First-principles data

## amorphous SiO2 with 4.1 OH per nm², MoO2Cl2 adsorbed on a full inhibitor layer of butanoic acid (bound by nPrCOOH + OH* → C4H7O2* + H2O; 3.4 per nm²), 1.45 nm² cell
transition-state theory on r²SCAN+rVV10 results
remark: not checked against measurements; one patch of a glass that a learned potential made; the slab has a lower form; with estimated vibrations
Arrhenius activation energy Ea,des for desorption of the intact molecule, T = 400 °C: 0.77 eV
log10 of the prefactor of molecular desorption in s⁻¹ at 400 °C: 17.9
log10(k_des/s⁻¹) for molecular desorption at 250 °C: 10.5
log10(k_des/s⁻¹) for molecular desorption at 400 °C: 12.2
log10(k_des/s⁻¹) for molecular desorption at 550 °C: 13.2